DFT results

Q: What does r²SCAN ΔSCF on r²SCAN+rVV10 geometries give for a Te atom (in C5H14OSbSiTe; bonded to Si and Sb) of the adsorbed product of the step O-Sb(OEt)2* + Te(SiMe3)2 → O-Sb(OEt)(Te(SiMe3))* + SiMe3(OEt) (earlier: Sb(OEt)3 binds at O-H and loses OEt as EtOH) on α-cristobalite SiO2(101) with 4.9 Q³ silanols/nm² (coverage 0.61 per nm²) (remark: its lab check passed, but had no case like this; its calibration, in a metal, may not carry over; the product may have lower forms; less sure, as electrons probably drifted into a level that the hole pulls down)?
A: The core-level Te 3d5/2 binding energy (from the vacuum level of the adsorbate-free surface, calibrated to one measured line) is 578.55 eV.